Computed values

Task: estimate the hybrid DFT (HSE06) result for the molecular O2 interstitial defect in a-InGaZnO4 cooled at a rate of 3 K ps⁻¹ (site by a void, relaxed structure for q = 0: triplet O2, zero metal coordination on each O) (remark: a learned potential made the glass; not checked against measurements, and a related check on crystals missed; one site in one model).
Answer: defect correlation energy U_eff -0.35 eV